Calculated properties

Sn$_{3}$Si$_{13}$ in Cm, #8, neutral missing silicon atom (site 5 of 13), 32-atom cell, Si-rich / optB88-vdW (remark: doubtful: it includes the strain energy of another functional's geometry) / formation energy 1.38 eV